DFT results

reaction MoF4Cl(g) + e⁻ → MoF3Cl⁻(g) + F(g)
functional: PBE0-D3(BJ)//ωB97X-D3(BJ)
remark: not checked against measurements
minimum energy thermochemically required for the reaction at 0 K: 1.41 eV

layer of adsorbed NH3 on Si-terminated TiSi(210) (lattice parameters b < c < a), supercell area of 0.97 nm²
functional: harmonic free energies on r²SCAN+rVV10//rev-vdW-DF2
remark: not checked against measurements; rough, and ignores reactions
equilibrium coverage at 200 °C and 10 Pa NH3: 2.1 per nm²
equilibrium coverage at 300 °C and 10 Pa NH3: 0.0 per nm²
equilibrium coverage at 400 °C and 10 Pa NH3: 0.0 per nm²

elementary step *Zn(C2H5) + *IrF6 → *Zn(C2H5)F + *IrF5 on the Ir(111) surface
functional: harmonic transition-state theory on optB88-vdW//rev-vdW-DF2
remark: the same calculation in rev-vdW-DF2 missed its lab check on barriers
log10 of the reverse rate coefficient in s⁻¹ per surface site at 300 °C, for unit coverages of the reacting species: -0.4

F on O's site in amorphous In-Ga oxide (In:Ga = 1:1), at an O site originally bonded to Ga at 1.84 Å, Ga at 1.84 Å, In at 2.18 Å
functional: DD-PBE0
remark: a learned potential made the glass; not checked against measurements; one site in one model
(1+/1-) charge transition level below the CBM: -0.26 eV

beta-trisilicon tetranitride (P63/m), point defect H_i, overall spin moment 1 μB when the defect charge is 0, 0 μB when it is -1, metastable arrangement when it is -1
functional: DD-r²SCAN
remark: one charge is never the lowest (negative U); such values missed their lab check
vertical emission energy for radiative capture of an electron by the defect in charge state 0: 1.87 eV
vertical photoionization energy for electron emission from charge state -1: 5.72 eV
vertical PL energy, valence band hole captured by the defect at q = -1: 1.23 eV
vertical optical ionization energy, hole to the valence band, initial charge state 0: 5.08 eV

quartz (silicon(IV) oxide) (P3221), C_Si-Cu_i complex, charge +2, spin 1/2, about C1 symmetry, nucleus: Cu with 3 O at 1.80 to 2.14 Å and 1 Si at 2.61 Å, part of the defect and with the most spin
functional: HSE06
remark: transition-metal guests' couplings missed their lab check; much of the isotropic part may be the PAW potential's error; the orbital term is left out, and may be large
smallest-magnitude principal value of the ⁶³Cu hyperfine tensor: 83.7 MHz
⁶³Cu hyperfine A-tensor eigenvalue with the second-largest absolute value: 417 MHz
principal copper-63 hyperfine component of greatest magnitude: 1059 MHz
core-electron part A1c of the ⁶³Cu contact hyperfine coupling: -208 MHz

hfac adsorbed on Ru(0001), hfac: hexafluoroacetylacetonate
functional: rev-vdW-DF2
shortest adsorbate-to-substrate O–Ru bond distance: 2.15 Å
shortest adsorbate-to-substrate C–Ru bond distance: 2.13 Å
d(O–C) in the adsorbate: 1.39 Å
longest C-C bond length in the adsorbate: 1.53 Å
d_max(C-F) within the adsorbate: 1.37 Å

gas-phase dissociative electron attachment e⁻ + RuCpEt(CO) → RuCpEt⁻ + CO
functional: ωB97M-V//ωB97X-D3(BJ)
remark: not checked against measurements; far from the other functionals
minimum energy thermochemically required for the reaction at 0 K: 1.63 eV